First-principles data

Formula; System; Functional; Remark; Charge-transition level (+4/+3) above the valence band edge of bixbyite In2O3 [eV]
O vacancy with 2 added H atoms near the amorphous Al2O3/bixbyite In2O3(001) interface; depth into In2O3 (bixbyite) from interface 1: 2.4 Å; TASK; "one site in one model; a metastable level in HSE06; the passivant doesn't stay bonded at the defect; a nearby site is lower; a lower state of another sort isn't counted; its depth differs with its charge; the same calculation in HSE06 missed its lab check"; 2.14